When gamma-SnF2 (P4_12_12) (+1.5% uniaxial strain along [001]) is calculated with PET-OMat-S (machine-learned potential), the energy relative to the unstrained cell is 0.243 meV/atom and the uniaxial stress, positive in tension is 0.276 GPa.
We ran GFN1-xTB (tight binding) on In2AsP (P3m1) (+2% biaxial strain in the (0001) plane) and found that its energy relative to the unstrained cell is 7.014 meV/atom and its mean in-plane stress, positive in tension is 2.038 GPa.
When cubic BaTiO3 (Pm-3m) (+0.8% biaxial strain in the (001) plane) is calculated with MACE-MPA-0 (machine-learned potential), the energy relative to the unstrained cell is 1.557 meV/atom and the mean in-plane stress, positive in tension is 2.343 GPa.
When Mn2Ni4InSb (R-3m) (+1% biaxial strain in the (0001) plane, other dimensions held) is calculated with PET-OMat-S (machine-learned potential), the energy relative to the unstrained cell is 2.681 meV/atom and the mean in-plane stress, positive in tension is 3.023 GPa.
We ran r2SCAN on HgZn3S2Se2 (Cm) (+1.5% uniaxial strain along [100], other dimensions held) and found that its energy relative to the unstrained cell is 1.575 meV/atom and its uniaxial stress, positive in tension is 1.632 GPa.
When Sn4Ge3 (C2/m) (-2.4% biaxial strain in the (010) plane) is calculated with PBE (remark: doubtful), the energy relative to the unstrained cell is 4.599 meV/atom.
We ran PET-OMat-S (machine-learned potential) on CaPt5 (P6/mmm) (-2% biaxial strain in the (11-20) plane) and found that its energy relative to the unstrained cell is 13.47 meV/atom and its mean in-plane stress, positive in tension is -5.845 GPa.
When CrVO4-type PVO4 (Cmcm) (-0.75% biaxial strain in the (001) plane) is calculated with PET-OMat-S (machine-learned potential), the energy relative to the unstrained cell is 0.957 meV/atom and the mean in-plane stress, positive in tension is -1.800 GPa.
We ran PET-OMAD-S (machine-learned potential) on InGaO3 (R3c) (+5.4% shear strain between [1-100] and [11-20]) and found that its energy relative to the unstrained cell is 8.130 meV/atom and its shear stress is 4.358 GPa.
We ran PBE+D3(BJ) on WSnS4 (Pmma) (+1% uniaxial strain along [010], other dimensions held) and found that its energy relative to the unstrained cell is 0.958 meV/atom and its uniaxial stress, positive in tension is 1.401 GPa.
When K2Si4O9 (P-1) (-0.8% uniaxial strain along [100]) is calculated with PBEsol, the energy relative to the unstrained cell is 0.294 meV/atom and the uniaxial stress, positive in tension is -0.469 GPa.
When Zn2SSe (P3m1) (+4.5% uniaxial strain along [11-20]) is calculated with PBEsol+D3(BJ), the energy relative to the unstrained cell is 8.251 meV/atom and the uniaxial stress, positive in tension is 2.830 GPa.